DFT results

formula & space group & system & functional & remark & result & experimental value \\
\hline
FeTi3Co4 & Im-3m, No. 229 & - & PBEsol & - & density of states within about 0.2 eV of the Fermi energy 1.516 states/eV per atom; spin polarization near E_F -40.85 %; maximum atom-resolved spin moment 2.471 Bohr magnetons & - \\
TlKS & P2_1/m, No. 11 & - & mBEEF & - & hole effective mass (harmonic mean over directions) 1.169 m_e & - \\
Ta4Ni5Ir3 & C2/m & - & PBEsol & - & bulk modulus B 261 GPa & - \\
BiTaTi2 & P4/mmm, No. 123 & - & PET-OMAD-S (machine-learned potential) & without LO-TO splitting & highest optical phonon frequency at Γ 219 1/cm & - \\
CoTaGe & P6_3mc, No. 186 & - & PBEsol & - & formation enthalpy -0.46 eV/atom & - \\
GeSi5 & Imm2, No. 44 & - & r2SCAN & - & longest Ge bond length in the first coordination shell 2.403 angstrom & - \\
Mg2ZnCdHf2O8 & Imm2 & - & HSE06 & - & formation enthalpy -2.69 eV/atom & - \\
In2P2S2Te5Se & P1 & - & DD-RSH-CAM & - & calculated energy band gap 1.54 eV & - \\
GaY & Cmcm, No. 63 & - & PBEsol & - & intrinsic resistivity at 300 K 50.4 uOhm cm & - \\
GaAg2YSi & Cmcm, No. 63 & - & r2SCAN & - & ρ 7.072 g/cm³; ⟨d_NN⟩ 2.602 angstrom; lattice parameter a 5.892 angstrom; unit-cell parameter b 10.88 angstrom; c-axis lattice parameter 5.896 angstrom; mean bond length at the Si site for 5-fold coordination 2.538 angstrom & - \\
MoHfGe2 & Imm2, No. 44 & - & r2SCAN & - & lattice parameter a 3.392 angstrom; unit-cell parameter b 3.439 angstrom; c-axis lattice parameter 12.45 angstrom; ρ 9.597 g/cm³; ⟨d_NN⟩ 2.578 angstrom & - \\
IrCsTe2 & P-3m1, No. 164 & - & RS-DDH & - & calculated minimum direct energy gap 1.779 eV & - \\
SnCu5 & C2, No. 5 & - & r2SCAN & - & ρ 9.194 g/cm³; ⟨d_NN⟩ 2.596 angstrom; lattice parameter a 7.992 angstrom; unit-cell parameter b 4.588 angstrom; c-axis lattice parameter 5.079 angstrom; cell angle beta (conventional cell) 122.2 deg & - \\
YBr3 & C2/m, No. 12 & - & r2SCAN+D3(BJ) & - & volume 34.9 Å³ per atom & - \\
orthorhombic NaBF4 & - & external pressure of 3 GPa & r2SCAN & - & calculated minimum direct energy gap 9.811 eV & - \\
B5P3AsSb & R3m, No. 160 & - & LDA & doubtful: the gap is so narrow that the bands may be inverted & average electron effective mass 0.32 m_e & - \\
Si5Sn & I-4m2, No. 119 & - & PBEsol & - & bulk modulus B 82 GPa & - \\
CdTiTa & P4/nmm & - & r2SCAN & - & density of states within about 0.2 eV of the Fermi energy 0.688 states/eV per atom; direction-averaged Drude plasma frequency 3.627 eV; bare in-plane plasma frequency ω_p,ab 4.282 eV; Drude plasma energy ħω_p along the c axis 1.674 eV; direction-averaged ρλ 15.98 10⁻¹⁶ Ω m²; ρλ perpendicular to the c-axis 11.56 10⁻¹⁶ Ω m² & - \\
MgRb2SiS4 & I-42m, No. 121 & - & HSE06 & - & lattice parameter a 8.041 angstrom; c-axis lattice parameter 6.411 angstrom; ρ 2.817 g/cm³; ⟨d_NN⟩ 2.456 angstrom & - \\
Sn4Si3C & P3m1, No. 156 & (0001) in-plane biaxial strain of +2.25% & MACE-MPA-0 (machine-learned potential) & - & elastic strain energy 8.860 meV/atom; average of the two in-plane principal stresses (tension taken as positive) 2.495 GPa & - \\
kotulskite (PdTe) & - & (0001) in-plane biaxial strain of +0.5% & HSE06 & - & calculated energy band gap 0.00 eV & unstrained PdTe (NiAs type, P63/mmc): band gap = 0 eV (a metal, no gap) \\
ZnPS3 & C2/m, No. 12 & - & rVV10 & - & formation enthalpy -0.52 eV/atom & - \\
BeMgSn2P4 & I-42m & on the lattice of BeMgSn2As4 & PBE0 & - & calculated minimum direct energy gap 1.827 eV & - \\
Ga2InAlS4Se2 & P1, No. 1 & +1.6% [010] uniaxial strain & HSE06 & - & lattice parameter a 6.682 angstrom; unit-cell parameter b 6.792 angstrom; c-axis lattice parameter 6.768 angstrom; ρ 3.828 g/cm³; ⟨d_NN⟩ 2.330 angstrom; minimum first-shell distance around Se 2.321 angstrom & - \\
FeCu4S4 & I-42m & - & HISS & - & density of states within about 0.2 eV of the Fermi energy 0.255 states/eV per atom; spin polarization near E_F 90.96 %; maximum atom-resolved spin moment 3.692 Bohr magnetons & - \\
ZnSe & P4_2/mnm, No. 136 & - & LDA & - & highest Gamma-point phonon wavenumber of the calculated cell 247.5 1/cm & - \\
Ni2LaCaSi4 & Amm2, No. 38 & (100) in-plane biaxial strain of +2% & SevenNet-l3i5 (machine-learned potential) & - & lowest zone-centre optic mode frequency (negative when imaginary) 68.73 1/cm & - \\
AlBNP & P3m1 & at 5 GPa & PBEsol on HSE06 bands+SOC & - & μ_n (directional avg., T = 300 K) 388.4 cm²/Vs; basal-plane electron mobility at 300 K 326.2 cm²/Vs; electron mobility μ_e in the c direction at 300 K 512.8 cm²/Vs; hole mobility μ_h at 300 K (averaged over directions) 202.7 cm²/Vs; basal-plane hole mobility at 300 K 277.8 cm²/Vs; μ_h,c (300 K) 52.53 cm²/Vs & - \\
W3Ge & Pm-3n, No. 223 & fixed Cr3Ge cell & r2SCAN & - & density of states within about 0.2 eV of the Fermi energy 0.315 states/eV per atom & - \\
half-Heusler IrTiSb & F-43m, No. 216 & - & AK13 & - & hole effective mass (harmonic mean over directions) 0.566 m_e & - \\
Na4OBrI & I4mm, No. 107 & - & r2SCAN & - & volume 23.0 Å³ per atom & - \\
Li2ZnSiS2Te2 & C2 & - & B3LYP & without LO-TO splitting & highest optical phonon frequency at Γ 484 1/cm & - \\